First-principles data

HSE06 hybrid DFT predicts that the (100) surface of Pt2Cu (Cmcm) (5.6 Å thick film) has a calculated band gap of 0.00 eV.